Computed values

Calculations on an O atom (bonded to 2 Ga and 1 Zn; 2.86 Å from the defect) at an O vacancy (charge +2; the missing O was bonded to 1 Ga and 3 Zn; nearest metals Zn at 2.2 Å, Zn at 2.4 Å, Zn at 2.8 Å, Ga at 2.9 Å and Ga at 3.1 Å) in amorphous gallium zinc oxide with an atomic Ga:Zn ratio of 1:5 with HSE06 on r2SCAN geometries (remark: such values missed their lab check; a learned potential made the glass; includes a lasting rearrangement of the glass; the sign means little, as η is near 1) yield a ¹⁷O QCC (C_Q) of 5.19 MHz. With DFT (r2SCAN), we obtain for an O atom (bonded to 2 Ga and 1 Zn at 1.79 to 1.97 Å) (the higher in coupling of 2 such) in amorphous gallium zinc oxide with an atomic Ga:Zn ratio of 5:1 (quenched sample no. 3, free of defects) (remark: such values missed their lab check; a learned potential made the glass) a ¹⁷O QCC (C_Q) of 5.62 MHz and an electric field gradient asymmetry parameter of 0.61.